Computed values

| crystal | space group | case | functional | remark | result |
|---|---|---|---|---|---|
| L10 FePd | - | dilute Mn solute | DFT-r2SCAN | it replaces Fe; with a chemical potential of -0.02 eV for the replaced atom | heat of solution with respect to the pure elemental solute -0.51 eV |
| alpha-Zr5Si4 | - | dilute Ru solute | DFT-r2SCAN | it replaces Zr; with a chemical potential of -0.72 eV for the replaced atom | heat of solution with respect to the pure elemental solute -0.01 eV |
| Cr2As | P-62m | dilute Sn solute | DFT-r2SCAN | it replaces As; with a chemical potential of -0.81 eV for the replaced atom | heat of solution with respect to the pure elemental solute 0.89 eV |
| Nb3Si | I-4 | dilute substitutional boron impurity at the silicon site | DFT-r2SCAN | with a chemical potential of -1.97 eV for the replaced atom | heat of solution with respect to the pure elemental solute -1.11 eV |
| delta-AuSn | P63/mmc | dilute Fe solute | DFT-r2SCAN | it replaces Au; with a chemical potential of -0.21 eV for the replaced atom | heat of solution with respect to the pure elemental solute 0.57 eV |
| AlTiN2 | P4/mmm | dilute substitutional boron impurity at the nitrogen site | DFT-r2SCAN | with a chemical potential of -2.84 eV for the replaced atom | heat of solution with respect to the pure elemental solute -0.11 eV |
| L12 Mn3Ir | Pm-3m | dilute V solute | DFT-r2SCAN | it replaces Mn; with a chemical potential of -0.23 eV for the replaced atom | heat of solution with respect to the pure elemental solute -0.22 eV |
| Ba2Mn3Sb2O2 | I4/mmm | dilute Ag solute | DFT-r2SCAN | it replaces Mn; with a chemical potential of -0.07 eV for the replaced atom | heat of solution with respect to the pure elemental solute 0.03 eV |
| SrAg4Sb2 | R-3m | dilute Mn solute | DFT-r2SCAN | it replaces Ag; with a chemical potential of 0.0 eV for the replaced atom | heat of solution with respect to the pure elemental solute 0.12 eV |
| ZrTi3N4 | Pm-3m | dilute La solute | DFT-r2SCAN | it replaces Ti; with a chemical potential of -2.86 eV for the replaced atom | heat of solution with respect to the pure elemental solute 0.18 eV |
| Ti2In5 | P4/mbm | dilute Mn solute | DFT-r2SCAN | it replaces Ti; with a chemical potential of -0.88 eV for the replaced atom | heat of solution with respect to the pure elemental solute -0.03 eV |
| orthorhombic SrRuO3 | - | dilute Al solute | DFT-r2SCAN | it replaces Ru; with a chemical potential of -1.27 eV for the replaced atom | heat of solution with respect to the pure elemental solute -6.82 eV |
| Mn3Sn2 | Pnma | dilute Se solute | DFT-r2SCAN | it replaces Sn; with a chemical potential of -0.08 eV for the replaced atom | heat of solution with respect to the pure elemental solute -0.26 eV |
| Ru | - | dilute Sn solute | DFT-r2SCAN | it replaces Ru | heat of solution with respect to the pure elemental solute 0.82 eV; enthalpy of solution at saturation 1.07 eV; volume change of the host lattice 6.0 Å³ per solute atom; strongest impurity–vacancy binding energy (vacancy on a neighbouring site) 0.59 eV |
| Mo3Al8 | C2/m | dilute Mn solute | DFT-r2SCAN | it replaces Mo; with a chemical potential of -0.94 eV for the replaced atom | heat of solution with respect to the pure elemental solute -0.11 eV |
| α′-FeCo | - | dilute Mn solute | DFT-r2SCAN | it replaces Fe; with a chemical potential of -0.43 eV for the replaced atom | heat of solution with respect to the pure elemental solute -0.63 eV |
| rhombohedral Sb | R-3m | dilute Al solute | r²SCAN+rVV10 | it replaces Sb | heat of solution with respect to the pure elemental solute 0.29 eV; enthalpy of solution at saturation 0.77 eV; volume change of the host lattice -13.8 Å³ per solute atom |
| NiBi | Cmcm | dilute P solute | DFT-r2SCAN | it replaces Bi; with a chemical potential of 0.0 eV for the replaced atom | heat of solution with respect to the pure elemental solute -0.64 eV |
| Ba2Ir3O9 | I23 | dilute Co solute | DFT-r2SCAN | it replaces Ir; with a chemical potential of -0.7 eV for the replaced atom | heat of solution with respect to the pure elemental solute -1.07 eV |
| TiW3 | Fm-3m | dilute Te solute | DFT-r2SCAN | it replaces W; with a chemical potential of -0.11 eV for the replaced atom | heat of solution with respect to the pure elemental solute 0.75 eV |
| V5SiC2 | I4/mcm | dilute Ba solute | DFT-r2SCAN | it replaces V; with a chemical potential of -0.33 eV for the replaced atom | heat of solution with respect to the pure elemental solute 8.65 eV |
| ε-Ag3Sn | - | dilute Zn solute | DFT-r2SCAN | it replaces Sn; with a chemical potential of 0.0 eV for the replaced atom | heat of solution with respect to the pure elemental solute 0.04 eV |
| Co3Ga2Ge | Cmmm | dilute Sb solute | DFT-r2SCAN | it replaces Ge; with a chemical potential of -0.21 eV for the replaced atom | heat of solution with respect to the pure elemental solute 0.92 eV |
| HfMnSb2 | P-3m1 | dilute Al solute | DFT-r2SCAN | it replaces Mn; with a chemical potential of -0.35 eV for the replaced atom | heat of solution with respect to the pure elemental solute 0.17 eV |